According to SevenNet-0 (machine-learned potential), Ba2CdTe2F2 (space group P-4m2) has an elastic stiffness coefficient c44 of 14.74 GPa, a ν_H of 0.331, a v_L (polycrystal) of 3.068 km s⁻¹, a transverse elastic wave velocity in the polycrystal of 1.543 km s⁻¹ and an elastic-constant Debye temperature T_D of 166.9 K.
At the GGA-PBEsol level, BaPdO3 (space group P6_3/mmc, hexagonal) shows a harmonic average of the effective mass of holes over crystal directions of 2.917 m_0 and a maximum zone-centre phonon frequency ω_max of the modelled cell of 597.8 cm-1.
At the GGA-PBEsol level, CsRbCaThSe4 (space group P2/m, monoclinic) shows a formation enthalpy of -1.67 eV atom⁻¹.
According to r²SCAN, ordered Mg0.4Zn0.6O (space group Imm2, orthorhombic) (remark: without LO-TO splitting) has a highest optical phonon frequency at Γ of 594 cm-1.